Simulation summary

Formula	Space group	System	Method	Remark	Result
superlattice extrinsic stacking fault on (1 1 1) with displacement vector 1/3[-1 -1 2] on each of two planes in L12 Al3Li	-	-	r²SCAN + Landauer transport	this method missed its lab check on pure metals' clean boundaries	areal resistance 0.458 fΩ m²; electron reflection coefficient R (mean) 29.1 %; areal Landauer conductance 0.6363 ×10¹⁵ S/m²
4H-carborundum	P6_3mc	arsenic dopant on a carbon site, 4H, hexagonal carbon site, +1 charge state, defect density 1e20 cm⁻³, electron-phonon scattering neglected	PBEsol (partly with r²SCAN force constants) + T-matrix and Boltzmann transport	the same calculation in r2SCAN missed its lab check on dopants that give free carriers; the defect's scattering is probably a little low	⟨τph-def⁻¹⟩ at 2 THz (IFC perturbation only) 0.057 ns⁻¹; ⟨τph-def⁻¹⟩ at 3 THz (IFC perturbation only) 0.31 ns⁻¹; ⟨τph-def⁻¹⟩ at 4 THz (IFC perturbation only) 1.1 ns⁻¹; ⟨τph-def⁻¹⟩ at 6 THz (IFC perturbation only) 9.8 ns⁻¹; ⟨τph-def⁻¹⟩ at 8 THz (IFC perturbation only) 110 ns⁻¹; ⟨τph-def⁻¹⟩ at 12 THz (IFC perturbation only) 52 ns⁻¹
bare TiN(100)	-	surface N atom (bonded to 5 Ti, and to Co of the adsorbate; 0.1 Å below the adsorbate-free surface's top heavy atom) beside intact adsorbed CoCp(CO)2, coverage 0.86 per nm²	PBEsol ΔSCF on r²SCAN+rVV10 geometries	its lab check passed, but had no case like this; partly dissociated, with a bond stretched by over 18%	N 1s core-electron binding energy (CEBE) from EF on a scale anchored to one measured line 397.57 eV; N 1s CLS relative to the substrate component 0.13 eV
α-cristobalite SiO2(101) with 4.9 single silanols per nm²	-	etch step (*O)3Si(OH) + HF(g) + HF(g) → (*O)2SiF(OH) + *OH + HF(g) (HF breaking the Si-O back bond, with a second HF as the proton's relay), 1.63 nm² cell	RPBE//r²SCAN+rVV10	r2SCAN+rVV10 missed its lab check on barriers	forward activation barrier starting from the adsorbed reactant 1.56 eV; transition state energy with respect to the separated reactants 0.78 eV; barrier for the reverse step, starting from the adsorbed products 0.44 eV
θ-tantalum(III) nitride	-	tin dopant on a tantalum site	RPBE	a doubtful electronic state; not checked against measurements	lowest eigenvalue of the elastic dipole tensor (positive for lattice expansion) 7.6 eV; intermediate eigenvalue of the elastic dipole tensor (positive for lattice expansion) 7.6 eV; largest eigenvalue of the defect force-dipole tensor (positive when the defect expands the lattice) 17.2 eV
the reaction Rh(MeCp)* → Rh* + (MeCp)* on Rh(211)	-	-	r²SCAN+rVV10//rev-vdW-DF2	this method puts whole depositions too far uphill; the slab's lower magnetic state isn't used	ΔEr (each adsorbed species calculated separately) 0.14 eV
(111) surface of silicon with one H atop every top-layer Si atom	-	etch step (*Si)3SiH + H2O(g) → (*Si)2SiH(OH) + *SiH (H2O breaking the Si-Si back bond), lateral cell area of 1.15 nm²	r²SCAN+rVV10	-	Si-O separation at the saddle point (bond formed in the reaction) 1.81 Å; Si-H separation at the saddle point (bond formed in the reaction) 1.83 Å; O-H separation at the saddle point (bond broken in the reaction) 1.15 Å; Si-Si interatomic distance at the saddle point, a bond the reaction breaks 3.07 Å; lower limit of the imaginary vibrational frequency at the transition state 776 cm-1
alpha-aluminum(III) oxide	R-3c	native oxygen interstitial, total magnetic moment 1 μB for q = +1 and 0 μB for q = 0	r2SCAN	such energies were too low in their lab check	Eem for electron capture at q = +1 (vertical, if radiative) 4.92 eV; vertical absorption energy for exciting a valence band electron to the defect at charge +1 2.23 eV
Ga/W co-substituted anatase TiO2 with 2 Ga and 1 W on the Ti sublattice per 8 f.u.	-	minimum-energy configuration among those examined, no residual stress, sp. gr. Cm	DD-PBE0 on r²SCAN+rVV10 geometries	not checked against measurements	computed bandgap energy 3.80 eV
wurtzite-structure AlN containing 16.7 at.% magnesium and 8.33 at.% tantalum relative to total cations	-	(0001) film under +2% biaxial strain, one quasirandom Al36Mg8Ta4N48 supercell, lowest of the unconstrained polarization-reversal paths found, 48 f.u. reversed	r²SCAN+rVV10	not checked against measurements	polarization reversal barrier 72.5 meV per formula unit
aminated m-HfO2(001) (3.8 μ-NH2 nm⁻², 3.8 μ-OH nm⁻²)	-	Mo atom (in ClMoO2; bonded to 2 O and Cl, and to 2 O and N of the surface) of the adsorbed product of the step N-H* + MoO2Cl2 → N-MoO2Cl* + HCl, 0.95 nm⁻² coverage	r²SCAN+rVV10	the surface is metastable, as it has a lower form; the product may have lower forms	height above the topmost non-hydrogen atom of the adsorbate-free surface 0.9 Å
SiO2 on Ge(001)	-	Ge atom (bonded to 1 O at 1.80 Å, 1 Si at 2.38 Å and 2 Ge at 2.44 to 2.54 Å; 0.6 Å into the Ge from the interface) in a stack	PBEsol ΔSCF on HSE06 geometries	atoms' shifts narrowly missed their lab check; one small model of the interface	core-level shift (CLS) of Ge 2p from its mean binding energy at interior sites of the germanium layer 0.28 eV; initial-state Ge 2p CLS (vs. Ge interior average) -0.09 eV; electronic relaxation contribution to the Ge 2p BE shift from the average over interior atoms of the germanium layer 0.37 eV
Mg at the Σ3 (111)[1-10] symmetric tilt grain boundary in fcc Al	-	one solute atom per 0.83 nm²	PBEsol	only its sign in r2SCAN was checked against measurements	Rice-Wang strengthening energy per solute atom (positive = strengthening, negative = embrittling), solute in its most stable site on either fracture surface -0.27 eV
isolated neutral Ca–Xe atom pair	-	lowest-lying state found, unrestricted orbitals	scalar-relativistic r²SCAN	-	number of spin-up minus spin-down electrons with the atoms 1.4 Å apart 2; number of spin-up minus spin-down electrons with the atoms 1.5 Å apart 0.00; number of spin-up minus spin-down electrons with the atoms 1.6 Å apart 0.00; number of spin-up minus spin-down electrons with the atoms 1.8 Å apart 0.00; number of spin-up minus spin-down electrons with the atoms 2 Å apart 0.00; number of spin-up minus spin-down electrons with the atoms 2.2 Å apart 0.00
wurtzite GaN	P63mc	Ge on Ga's site, in its lowest form at each charge	DD-r²SCAN	not checked against measurements	relaxation volume for q = +1, EF at the VBM -0.9 Å^3; charge-state +1 relaxation volume, Fermi level pinned to the conduction band edge 5.2 Å^3; gradient of formation energy against tensile biaxial strain, (001) plane, charge +1, p-type limit (EF at VBM) -12 meV/%; first derivative of the defect formation energy with respect to tensile strain, [100] uniaxial stress, q = +1, Fermi level pinned at the top of the valence band -4 meV/%
aqueous cleavage of the Si-N bond of Si(NH2)3-NHSiH3 (a cluster model of silicon nitride) by acetic acid	-	3 additional explicit water molecules, 1 M etchant, associative mechanism	ωB97M-V/C-PCM//B3LYP-D4	this method missed its lab check	Gibbs energy change ΔG for forming the prereaction complex from the separated reactants at 25 °C 26.5 kJ/mol; ΔG‡(TS1) vs. separated reactants (Si–O formation + H transfer, 25 °C) 53.3 kJ/mol; free-energy difference at 25 °C (first intermediate, an adduct, minus separated reactants) -0.7 kJ/mol; Gibbs free energy of TS2 (2 H transfers) relative to the separated reactants at 25 °C 23.1 kJ/mol; free energy of intermediate 2 (an adduct) with respect to the isolated reactants at 25 °C -26.4 kJ/mol; Gibbs energy of the third activated complex (Si-O bond forming) minus the summed Gibbs energies of the individual reactants at 25 °C 20.4 kJ/mol
amorphous InGaZnO4 (cooled at 3 K/ps)	-	O atom (bonded to 3 Ga; 3.99 Å from the defect) at interstitial H (charge +1; as a hydroxyl; nearest metals Ga at 2.5 Å, Ga at 2.6 Å, In at 2.6 Å, In at 2.7 Å and In at 2.7 Å)	HSE06 on r²SCAN geometries	such values missed their lab check; a learned potential made the glass	¹⁷O NMR quadrupolar coupling parameter C_Q 5.55 MHz
free-standing ZrO2 slab (parent phase: polar orthorhombic Pca21, orientation: (001), cation layers: 2)	-	polar axis [001], adsorbed F⁻ on the + face and O → F on the − face, 1 each per 27 Å², faces named by the polarization before relaxation	r²SCAN+rVV10	not checked against measurements; the film left that phase as it relaxed, and what it became depends on the search	layer-averaged cation Bader charge (cation layer 1, numbered from the positive face of the polarisation) 2.62 e; layer-averaged cation Bader charge (cation layer 2, numbered from the positive face of the polarisation) 2.64 e
CH3CCHC* on ScSi(010) (Sc/Si termination, cell with c < a < b)	-	-	rev-vdW-DF2	this method missed its lab check	formation energy w.r.t. CH4(g) + H2(g) 4.06 eV
CHCCCH(ads) on Ru(10-15)	-	-	detailed balance with unit sticking on RPBE//rev-vdW-DF2	the same calculation in rev-vdW-DF2 missed its lab check on binding energies	log10 of the desorption rate constant in s⁻¹ at 200 °C -20.8; log10 of the desorption rate constant in s⁻¹ at 300 °C -14.0; log10 of the desorption rate constant in s⁻¹ at 400 °C -9.3
product complex for the gas-phase ligand-exchange reaction MoO2F2 + AlI3 → MoO2FI + AlFI2	-	spin singlet	PBE0-D3(BJ)//ωB97X-D3(BJ)	not checked against measurements	enthalpy at 298 K with respect to the infinitely separated reactants -132.5 kJ/mol
isolated neutral Na–W atom pair	-	lowest-lying state found, classical elastic scattering, repulsive part of the interaction, vs. relative kinetic energy	scalar-relativistic Hartree-Fock	not checked against measurements	momentum-transport cross section for collisions at 100 eV 3.72 Å²; momentum-transport cross section for collisions at 300 eV 2.13 Å²; momentum-transport cross section for collisions at 1000 eV 1.09 Å²; momentum-transport cross section for collisions at 3000 eV 0.547 Å²
atomic Cl adsorbed on Al/Ni-terminated NiAl(110)	-	-	optB88-vdW//rev-vdW-DF2	the same calculation in rev-vdW-DF2 missed its lab check	binding energy to the surface (negative if bound) -3.29 eV; formation energy w.r.t. HCl(g) + H2(g) -1.08 eV
polar orthorhombic (Pca21) Hf0.5Zr0.5O2	-	clamped to the polar phase's (001) plane at -3% biaxial strain, in its own lowest orientation, one quasi-random Hf16Zr16O64 cell	HSE06 on r²SCAN+rVV10 geometries	not checked against measurements	highest occupied electronic level measured from that of the polar Pca2_1 film, with energies lined up at the anions -0.12 eV; CBM relative to the polar Pca21 film's CBM, anion-aligned -0.11 eV